Computed values

amorphous InGaZnO4, Ga atom (neighbours O at 1.82, 1.87 and 1.91 Å; H at 1.57 Å; nearest metal In at 2.91 Å; 1.57 Å from the defect) at interstitial H (charge -1; as H on metal; nearest metals Ga at 1.6 Å, In at 2.1 Å, In at 2.7 Å, Zn at 3.3 Å and In at 3.4 Å); LAK on r2SCAN geometries (remark: such values missed their lab check; a learned potential made the glass; usually not the lowest form at this charge); nuclear quadrupole coupling constant C_Q of ⁷¹Ga 21.7 MHz; EFG tensor asymmetry 0.54